Calculated properties

DFT (r2SCAN) gives Hf2ON2 (P1) a nearest neighbours (Hf–N) of 2.06 Å and a nearest neighbours (Hf–O) of 2.10 Å.